First-principles data

TlLaIn2Cl6 (R3, no. 146); DFT-r2SCAN (remark: doubtful: it relaxed to a cell whose proportions differ from the given one's by over 8%); C13 6.68 GPa; C33 4.61 GPa; C44 3.56 GPa; VRH Poisson's ratio 0.379; longitudinal wave velocity of the polycrystalline aggregate 1.764 km s⁻¹; polycrystalline transverse sound velocity 0.779 km s⁻¹
Rb4NaInLi2Te4 (I-42m); DFT-PBEsol; C13 14.30 GPa; C33 25.50 GPa; C44 2.69 GPa; VRH Poisson's ratio 0.408; longitudinal wave velocity of the polycrystalline aggregate 2.407 km s⁻¹
Fe2Ni9Ge (P4/mmm, no. 123); DFT-r2SCAN; C13 164.7 GPa; C33 299.4 GPa; C44 136.3 GPa; largest local spin magnetic moment μ_spin 3.239 μB; VRH Poisson's ratio 0.288; longitudinal wave velocity of the polycrystalline aggregate 6.235 km s⁻¹
KNaPH (P3m1, no. 156); AM05; C13 3.49 GPa; C33 26.35 GPa; C44 4.26 GPa; VRH Poisson's ratio 0.283; longitudinal wave velocity of the polycrystalline aggregate 4.097 km s⁻¹; polycrystalline transverse sound velocity 2.255 km s⁻¹
Mg2TiCd (P4/mmm, no. 123); DFT-r2SCAN; C13 51.03 GPa; C33 93.96 GPa; C44 57.03 GPa; VRH Poisson's ratio 0.325
Mg2Cd3S3Te2 (R3m); DFT-r2SCAN; C13 32.93 GPa; C33 82.96 GPa; C44 13.27 GPa; VRH Poisson's ratio 0.351; longitudinal wave velocity of the polycrystalline aggregate 4.026 km s⁻¹; polycrystalline transverse sound velocity 1.930 km s⁻¹
NbTa2Fe3 (P4/mmm, no. 123); DFT-r2SCAN; C13 140.2 GPa; C33 314.4 GPa; C44 70.32 GPa; largest local spin magnetic moment μ_spin 1.699 μB; VRH Poisson's ratio 0.330; longitudinal wave velocity of the polycrystalline aggregate 5.011 km s⁻¹
CrAl (P4/nmm, no. 129); DFT-PBEsol; C13 119.2 GPa; C33 216.1 GPa; C44 140.9 GPa; VRH Poisson's ratio 0.234; longitudinal wave velocity of the polycrystalline aggregate 7.779 km s⁻¹; polycrystalline transverse sound velocity 4.585 km s⁻¹
HgIn2S4 (I-4, no. 82); DFT-PBEsol; C13 24.67 GPa; C33 44.27 GPa; C44 23.35 GPa; VRH Poisson's ratio 0.277; longitudinal wave velocity of the polycrystalline aggregate 3.120 km s⁻¹; polycrystalline transverse sound velocity 1.734 km s⁻¹
BeCdSe2 (I-42d, no. 122); DFT-r2SCAN; C13 51.28 GPa; C33 79.49 GPa; C44 39.25 GPa; VRH Poisson's ratio 0.301; longitudinal wave velocity of the polycrystalline aggregate 4.465 km s⁻¹; polycrystalline transverse sound velocity 2.383 km s⁻¹
Ag2Ni (P-3m1, no. 164); DFT-PBEsol; C13 94.37 GPa; C33 232.4 GPa; C44 38.99 GPa; VRH Poisson's ratio 0.352; longitudinal wave velocity of the polycrystalline aggregate 4.462 km s⁻¹; polycrystalline transverse sound velocity 2.132 km s⁻¹
Sc2FeCo3 (R-3m); DFT-r2SCAN; C13 90.99 GPa; C33 234.9 GPa; C44 40.31 GPa; largest local spin magnetic moment μ_spin 2.619 μB; VRH Poisson's ratio 0.362; longitudinal wave velocity of the polycrystalline aggregate 5.501 km s⁻¹
BaBi2O4 (R-3m, no. 166); rev-vdW-DF2; C13 29.79 GPa; C33 60.54 GPa; C44 6.26 GPa; VRH Poisson's ratio 0.418
Co3Al3Si (R-3m, no. 166); DFT-r2SCAN; C13 83.90 GPa; C33 327.9 GPa; C44 93.27 GPa; largest local spin magnetic moment μ_spin 0.497 μB; VRH Poisson's ratio 0.250; longitudinal wave velocity of the polycrystalline aggregate 7.539 km s⁻¹
wurtzite BeTe; DFT-PBEsol; C13 23.37 GPa; C33 138.4 GPa; C44 33.30 GPa; VRH Poisson's ratio 0.225; longitudinal wave velocity of the polycrystalline aggregate 4.713 km s⁻¹; polycrystalline transverse sound velocity 2.808 km s⁻¹
Yb2PdPtSb2 (P-4m2); DFT-PBEsol (remark: doubtful); C13 64.97 GPa